DFT results

When SiMe3F adsorbed on α-cristobalite SiO2(101) with 4.9 single silanols per nm² (coverage 0.61 per nm², intact) is calculated with rev-vdW-DF2//r²SCAN+rVV10 (remark: the same calculation in r2SCAN+rVV10 missed its lab check), the binding energy to the surface (negative if bound) is -0.51 eV.